First-principles data

AgTe4Se7 (space group Cm, monoclinic) by r2SCAN+rVV10 -> mean Bader charge on silver atoms 0.37 e, mean Bader charge on tellurium atoms 0.66 e, mean Bader charge on selenium atoms -0.43 e
CaIn2F8 (space group C2/m) by DFT-r2SCAN -> mean Bader charge on calcium atoms 1.71 e, mean Bader charge on indium atoms 2.21 e, mean Bader charge on fluorine atoms -0.77 e
TcP3 (space group Pnma) by DFT-r2SCAN -> mean Bader charge on technetium atoms 0.45 e, mean Bader charge on phosphorus atoms -0.15 e
Y2IrPdSi4 (space group Amm2, orthorhombic) by DFT-r2SCAN -> mean Bader charge on yttrium atoms 1.74 e, mean Bader charge on iridium atoms -2.62 e, mean Bader charge on palladium atoms -1.49 e, mean Bader charge on silicon atoms 0.16 e
C12H12Br2N4O3 (space group P2_1, monoclinic) by r2SCAN+rVV10 -> mean Bader charge on carbon atoms 0.55 e, mean Bader charge on hydrogen atoms 0.19 e, mean Bader charge on oxygen atoms -1.25 e, mean Bader charge on nitrogen atoms -1.29 e, mean Bader charge on bromine atoms -0.01 e
Cs3NpO2Cl4 (space group C2/c, monoclinic) by r2SCAN+U -> mean Bader charge on cesium atoms 0.89 e, mean Bader charge on neptunium atoms 2.54 e, mean Bader charge on oxygen atoms -1.03 e, mean Bader charge on chlorine atoms -0.79 e
Ca3InGa2 (space group P4/mmm, tetragonal) by DFT-r2SCAN -> mean Bader charge on calcium atoms 1.30 e, mean Bader charge on indium atoms -1.22 e, mean Bader charge on gallium atoms -1.34 e
NiInCr4S8 (space group F-43m, cubic) by DFT-r2SCAN -> mean Bader charge on nickel atoms 0.64 e, mean Bader charge on indium atoms 1.36 e, mean Bader charge on chromium atoms 1.40 e, mean Bader charge on sulfur atoms -0.95 e
Sc5PdZn4 (space group P4/mmm, tetragonal) by DFT-r2SCAN -> mean Bader charge on scandium atoms 1.48 e, mean Bader charge on palladium atoms -1.75 e, mean Bader charge on zinc atoms -1.41 e
NiBi4 (space group P4/nbm, tetragonal) by r2SCAN+rVV10 -> mean Bader charge on nickel atoms -0.24 e, mean Bader charge on bismuth atoms 0.06 e
C11H14N2OS (space group P-1, triclinic) by r2SCAN+rVV10 -> mean Bader charge on carbon atoms 0.22 e, mean Bader charge on hydrogen atoms 0.11 e, mean Bader charge on oxygen atoms -1.22 e, mean Bader charge on nitrogen atoms -1.33 e, mean Bader charge on sulfur atoms -0.05 e
SnTaTe2 (space group P-6m2, hexagonal) by r2SCAN+rVV10 -> mean Bader charge on tin atoms 0.24 e, mean Bader charge on tantalum atoms 1.19 e, mean Bader charge on tellurium atoms -0.71 e